Computed values

When the Cl_O–Y_Al complex in alpha-Al2O3 (charge +1, atom: Y with 9 O at 2.02 to 3.00 Å and 1 Cl at 2.54 Å, part of the defect) is calculated with HSE06 ΔSCF on r²SCAN geometries (remark: such values missed their lab check, which had only other elements), the Y 3d binding energy minus that of yttrium substituting for aluminum in charge state 0 is 0.65 eV.
We ran HSE06 ΔSCF on r²SCAN geometries on the Y_Sn–Y_Sn complex in α-SnO (charge 0, atom: Y with 5 O at 2.10 to 2.26 Å, part of the defect) (remark: such values missed their lab check, which had only other elements) and found that its Y 3d binding energy minus that of yttrium substituting for tin in charge state +1 is -0.96 eV.